First-principles data

Calculations on Ca4 Co2 N4 Sr1 (P4/ncc) with r2SCAN meta-GGA yield a Sr-site Vzz of 14.8 ×10²¹ V/m², an EFG asymmetry parameter η at the Sr site of 0.00, a magnitude of CQ(Sr) of 109 MHz, a highest zero-field quadrupole resonance frequency of the Sr nuclei of 18.2 MHz, a Ca-site Vzz of -3.37 ×10²¹ V/m² and an EFG asymmetry parameter η at the Ca site of 0.59.
With r2SCAN meta-GGA, we obtain for LiBi2PtO6 (P21/c) a Li-site Vzz of -0.08 ×10²¹ V/m², an EFG asymmetry parameter η at the Li site of 0.65, a magnitude of CQ(Li) of 0.078 MHz, a highest zero-field quadrupole resonance frequency of the Li nuclei of 0.042 MHz, a Bi-site Vzz of -8.25 ×10²¹ V/m² and an EFG asymmetry parameter η at the Bi site of 0.85.
Calculations on Au1 Pd8 Sb2 (C2/m) with r2SCAN meta-GGA yield a Sb-site Vzz of -9.57 ×10²¹ V/m², an EFG asymmetry parameter η at the Sb site of 0.87, a magnitude of CQ(Sb) of 126 MHz and a highest zero-field quadrupole resonance frequency of the Sb nuclei of 34.0 MHz.
Calculations on Rb2CaCe2Se6 (C2/m) with r²SCAN+rVV10 yield a Rb-site Vzz of -4.20 ×10²¹ V/m², an EFG asymmetry parameter η at the Rb site of 0.20, a magnitude of CQ(Rb) of 13.6 MHz, a highest zero-field quadrupole resonance frequency of the Rb nuclei of 6.83 MHz, a Ca-site Vzz of 0.97 ×10²¹ V/m² and an EFG asymmetry parameter η at the Ca site of 0.30.
Calculations on Ag2 Mn3 O8 (C2/m) with r²SCAN+U yield an Ag-site Vzz of 4.22 ×10²¹ V/m² and an EFG asymmetry parameter η at the Ag site of 0.61.
Calculations on Ge1 K1 Lu1 S3 (P21/m) with r²SCAN+rVV10 yield a K-site Vzz of -1.62 ×10²¹ V/m², an EFG asymmetry parameter η at the K site of 0.02, a magnitude of CQ(K) of 2.37 MHz, a highest zero-field quadrupole resonance frequency of the K nuclei of 1.18 MHz, a Lu-site Vzz of 1.91 ×10²¹ V/m² and an EFG asymmetry parameter η at the Lu site of 0.78.
With r²SCAN+rVV10, we obtain for Ag1 Ca1 Se3 Y1 (P21/m) an Y-site Vzz of -1.52 ×10²¹ V/m² and an EFG asymmetry parameter η at the Y site of 0.80.
With r²SCAN+rVV10, we obtain for C5H6O6U (P21/c) a U-site Vzz of 104 ×10²¹ V/m² and an EFG asymmetry parameter η at the U site of 0.03.
Calculations on NbOI2 (niobium oxide diiodide) (C2) with r²SCAN+rVV10 yield a Nb-site Vzz of -18.8 ×10²¹ V/m², an EFG asymmetry parameter η at the Nb site of 0.16, a magnitude of CQ(Nb) of 145 MHz, a highest zero-field quadrupole resonance frequency of the Nb nuclei of 24.1 MHz, an O-site Vzz of -2.52 ×10²¹ V/m² and an EFG asymmetry parameter η at the O site of 0.03.
With r²SCAN+rVV10, we obtain for As4 Ba2 Ca1 In2 (C2/m) a Ba-site Vzz of -2.51 ×10²¹ V/m², an EFG asymmetry parameter η at the Ba site of 0.46, a magnitude of CQ(Ba) of 14.3 MHz, a highest zero-field quadrupole resonance frequency of the Ba nuclei of 7.41 MHz, a Ca-site Vzz of 4.09 ×10²¹ V/m² and an EFG asymmetry parameter η at the Ca site of 0.06.
Calculations on RbBiS2 (R-3m) with r²SCAN+rVV10 yield a Rb-site Vzz of -5.81 ×10²¹ V/m², an EFG asymmetry parameter η at the Rb site of 0.00, a magnitude of CQ(Rb) of 18.8 MHz, a highest zero-field quadrupole resonance frequency of the Rb nuclei of 9.38 MHz, a Bi-site Vzz of 2.83 ×10²¹ V/m² and an EFG asymmetry parameter η at the Bi site of 0.00.
With r2SCAN meta-GGA, we obtain for V5Mn4Ru (P4/mmm) a Ru-site Vzz of 2.54 ×10²¹ V/m², an EFG asymmetry parameter η at the Ru site of 0.00, a magnitude of CQ(Ru) of 28.2 MHz and a highest zero-field quadrupole resonance frequency of the Ru nuclei of 8.47 MHz.
Calculations on Rb2CdZn2O4 (C2/m) with r2SCAN meta-GGA yield a Zn-site Vzz of 6.62 ×10²¹ V/m², an EFG asymmetry parameter η at the Zn site of 0.29, a magnitude of CQ(Zn) of 19.5 MHz and a highest zero-field quadrupole resonance frequency of the Zn nuclei of 5.76 MHz.
With r2SCAN meta-GGA, we obtain for Ag1 O8 Rb1 Tc2 (C2/m) a Rb-site Vzz of -4.66 ×10²¹ V/m², an EFG asymmetry parameter η at the Rb site of 0.76, a magnitude of CQ(Rb) of 15.0 MHz, a highest zero-field quadrupole resonance frequency of the Rb nuclei of 8.21 MHz, an Ag-site Vzz of 6.84 ×10²¹ V/m² and an EFG asymmetry parameter η at the Ag site of 0.98.
Calculations on Al1 Ge1 Ni6 (P4/mmm) with r2SCAN meta-GGA yield an Al-site Vzz of -0.03 ×10²¹ V/m², a Ge-site Vzz of -0.43 ×10²¹ V/m², an EFG asymmetry parameter η at the Ge site of 0.00, a magnitude of CQ(Ge) of 2.03 MHz and a highest zero-field quadrupole resonance frequency of the Ge nuclei of 0.338 MHz.
Calculations on TlMgPO4·6H2O (Pmn21) with r²SCAN+rVV10 yield a P-site Vzz of -0.73 ×10²¹ V/m² and an EFG asymmetry parameter η at the P site of 0.82.
Calculations on Sc2S3 (scandium(III) sulfide) (R-3c) with r2SCAN meta-GGA yield a Sc-site Vzz of -0.078 ×10²¹ V/m², an EFG asymmetry parameter η at the Sc site of 0.00, a magnitude of CQ(Sc) of 0.418 MHz, a highest zero-field quadrupole resonance frequency of the Sc nuclei of 0.089 MHz, a S-site Vzz of -3.08 ×10²¹ V/m² and an EFG asymmetry parameter η at the S site of 0.16.
With r²SCAN+rVV10, we obtain for Cl6 Hg1 Np1 Pb1 (P-31c) a Pb-site Vzz of 3.53 ×10²¹ V/m², an EFG asymmetry parameter η at the Pb site of 0.00, a Cl-site Vzz of -4.80 ×10²¹ V/m², an EFG asymmetry parameter η at the Cl site of 0.80, a magnitude of CQ(Cl) of 9.49 MHz and a highest zero-field quadrupole resonance frequency of the Cl nuclei of 5.23 MHz.
With r²SCAN+rVV10, we obtain for RbK2In3I6 (C2/m) a Rb-site Vzz of -0.76 ×10²¹ V/m², an EFG asymmetry parameter η at the Rb site of 0.66, a magnitude of CQ(Rb) of 2.47 MHz, a highest zero-field quadrupole resonance frequency of the Rb nuclei of 1.32 MHz, a K-site Vzz of -0.27 ×10²¹ V/m² and an EFG asymmetry parameter η at the K site of 0.01.
Calculations on Mg1 Sc1 Zr2 (P4/mmm) with r2SCAN meta-GGA yield a Sc-site Vzz of 0.24 ×10²¹ V/m², an EFG asymmetry parameter η at the Sc site of 0.00, a magnitude of CQ(Sc) of 1.30 MHz, a highest zero-field quadrupole resonance frequency of the Sc nuclei of 0.279 MHz, a Mg-site Vzz of -0.61 ×10²¹ V/m² and an EFG asymmetry parameter η at the Mg site of 0.00.
Calculations on Co2 In1 Nb2 Sb1 (I-42d) with r2SCAN meta-GGA yield a Sb-site Vzz of 1.10 ×10²¹ V/m², an EFG asymmetry parameter η at the Sb site of 0.00, a magnitude of CQ(Sb) of 14.4 MHz and a highest zero-field quadrupole resonance frequency of the Sb nuclei of 4.33 MHz.
Calculations on Cs2LaU3O12 (R-3m) with r2SCAN meta-GGA yield a Cs-site Vzz of 0.02 ×10²¹ V/m², a La-site Vzz of 11.2 ×10²¹ V/m², an EFG asymmetry parameter η at the La site of 0.00, a magnitude of CQ(La) of 56.0 MHz and a highest zero-field quadrupole resonance frequency of the La nuclei of 12.0 MHz.
Calculations on Ba1 Ge3 O9 Rb4 (C2) with r2SCAN meta-GGA yield a Ba-site Vzz of -7.94 ×10²¹ V/m², an EFG asymmetry parameter η at the Ba site of 0.42, a magnitude of CQ(Ba) of 45.3 MHz and a highest zero-field quadrupole resonance frequency of the Ba nuclei of 23.3 MHz.
With r2SCAN meta-GGA, we obtain for Mn1 Nb1 Pd14 (P4/mmm) a Nb-site Vzz of -2.21 ×10²¹ V/m², an EFG asymmetry parameter η at the Nb site of 0.00, a magnitude of CQ(Nb) of 17.1 MHz, a highest zero-field quadrupole resonance frequency of the Nb nuclei of 2.85 MHz, a Mn-site Vzz of -0.16 ×10²¹ V/m² and an EFG asymmetry parameter η at the Mn site of 0.00.